Hf7Ta7O12H10 [P-4m2], (106) surface; r2SCAN+rVV10; surface energy γ 1.67 J/m2
V3Tc3MnRu [R-3m], (21-31) surface; r2SCAN; surface energy γ 3.11 J/m2
Cs3 Sc2 Te6 Tl1 (150) [#15]; r2SCAN; surface energy γ 0.12 J/m2
B1 Er1 Ni4 (202̄1) [#191], ISPIN = 1; r2SCAN; surface energy γ 2.28 J/m2
O1 Zr3 (121) [#74]; r2SCAN; surface energy γ 2.02 J/m2
O2 Tl1 Zr2 (101) [#139]; r2SCAN; surface energy γ 1.19 J/m2
NaFe4N4 [R-3m], (01-15) surface; r2SCAN; surface energy γ 1.17 J/m2
Al1 Tc2 (103) [#139]; r2SCAN; surface energy γ 2.81 J/m2
arsenopyrite-type RuSbS (100); r2SCAN+rVV10; surface energy γ 1.53 J/m2
Ge1 Li3 S2 (101) [#10]; r2SCAN; surface energy γ 0.52 J/m2
SrPb3OSe3 [P4/mmm], (101) surface; r2SCAN+rVV10 (remark: perhaps lowered by a distortion); surface energy γ 0.20 J/m2
O18 Sc6 Sr7 Zr1 (101̄1) [#148]; r2SCAN; surface energy γ 1.09 J/m2